First-principles data

crystal, symmetry, theory, result
Re3Ni7, C2/m, r2SCAN meta-GGA, bulk modulus 269 GPa
SrLa8Ir4, C2/m, r2SCAN meta-GGA, shear modulus 13 GPa; modulus of elasticity in tension 33 GPa